Q: What does HSE06 hybrid DFT give for Fe substituting for Mg in geikielite (MgTiO3) in R-3 (1 in 8) (remark: doubtful: it includes the strain energy of another functional's geometry)?
A: The ΔE_sub is 2.68 eV.

Task: estimate the r2SCAN meta-GGA result for Co3PtPd2 in C2/m.
Answer: shortest interatomic contact 2.542 angstrom